Task: estimate the GGA-PBEsol result for NbCuIn2 (space group P4/mmm).
Answer: lowest zone-center optical phonon frequency (negative if imaginary) 103.2 cm⁻¹, ab-plane electron-phonon resistivity at room temperature 10.07 μΩ-cm, 300 K lattice-scattering resistivity along c 8.445 μΩ-cm, total EPC strength λ 0.136 and electron mean free path λ (300 K) 21.91 nm

Q: What does GGA-PBEsol give for IrPtNiSi3 (space group R3m)?
A: The lowest zone-center optical phonon frequency (negative if imaginary) is 82.04 cm⁻¹.

Task: estimate the HSE06 result for iron(III) niobate (space group Cmmm, #65) (remark: not the ground state).
Answer: lowest zone-center optical phonon frequency (negative if imaginary) -71.29 cm⁻¹

Task: estimate the vdW-DF-cx result for lithium tantalum nitride (LiTaN<sub>2</sub>) (space group I-42d, #122).
Answer: lowest zone-center optical phonon frequency (negative if imaginary) 174.0 cm⁻¹

Q: What does PET-OMat-S (machine-learned potential) give for intermetallic La<sub>2</sub>Rh<sub>3</sub>Al (space group R-3m, #166)?
A: The lowest zone-center optical phonon frequency (negative if imaginary) is 80.47 cm⁻¹.

Task: estimate the GGA-PBEsol result for KNaRb2Se2 (space group P4mm).
Answer: lowest zone-center optical phonon frequency (negative if imaginary) -67.45 cm⁻¹, onset of the high-absorption region (α ≥ 10/μm) 2.753 eV, optical reflectivity at a wavelength of 589 nm 17.50 %, index of refraction at 589 nm 2.411, imaginary part of the refractive index at 589 nm 0.232 and index of refraction at 193 nm 1.239

Q: What does GFN1-xTB (tight binding) give for germanium carbide (space group P-6m2, #187) (-2% equibiaxial strain in (0001))?
A: The lowest zone-center optical phonon frequency (negative if imaginary) is 93.24 cm⁻¹.

Q: What does GGA-PBEsol give for AlCuZn2 (space group P63/mmc)?
A: The lowest zone-center optical phonon frequency (negative if imaginary) is -33.87 cm⁻¹.

Task: estimate the PET-OMat-S (machine-learned potential) result for intermetallic NbPd<sub>2</sub> (space group Immm, #71) (-2% equibiaxial strain in (100)).
Answer: lowest zone-center optical phonon frequency (negative if imaginary) 136.0 cm⁻¹

Q: What does HSE06+D3 give for CaMgAsCl (space group R-3m) (at 3 GPa)?
A: The lowest zone-center optical phonon frequency (negative if imaginary) is 84.33 cm⁻¹.

Q: What does HSE06 give for cesium rubidium gold phosphide (Cs<sub>3</sub>RbAu<sub>2</sub>P<sub>2</sub>) (space group Pm, #6)?
A: The lowest zone-center optical phonon frequency (negative if imaginary) is 22.84 cm⁻¹.

Q: What does GAM give for manganese rhenium gallium silicide (MnRe<sub>3</sub>Ga<sub>4</sub>Si<sub>4</sub>) (space group I4mm, #107) (+3% uniaxial deformation along [110])?
A: The lowest zone-center optical phonon frequency (negative if imaginary) is 124.9 cm⁻¹.